First-principles data

compound & symmetry & theory & result \\
\hline
rhombohedral KBOC & R3m, rhombohedral & HSE & computed minimum vertical gap between the valence and conduction bands 6.93 eV; computed SOC-corrected band gap 6.91 eV \\
monoclinic LaMo₂O₆ & P2₁, monoclinic & HSE & computed minimum vertical gap between the valence and conduction bands 1.83 eV \\